Sr2MgIn4Al3 [#115] | DFT (r2SCAN) | mean Bader charge (Sr) 1.37 e | mean Bader charge (Mg) 1.43 e | mean Bader charge (In) -1.27 e | mean Bader charge (Al) 0.30 e